## rhombohedral lanthanum aluminate [#167], defect pair of Mg substituting for Al and N substituting for O
HSE results
pair binding energy for (Mg_Al-N_O)⁴⁺ from Mg_Al⁰ + N_O⁴⁺ (> 0 is attractive): 1.21 eV
pair binding energy for (Mg_Al-N_O)³⁺ from Mg_Al⁻ + N_O⁴⁺ (> 0 is attractive): 1.36 eV
pair binding energy for (Mg_Al-N_O)²⁺ from Mg_Al⁻ + N_O³⁺ (> 0 is attractive): 0.61 eV
pair binding energy for (Mg_Al-N_O)⁻ from Mg_Al⁻ + N_O⁰ (> 0 is attractive): -0.19 eV
pair binding energy for (Mg_Al-N_O)²⁻ from Mg_Al⁻ + N_O⁻ (> 0 is attractive): -0.48 eV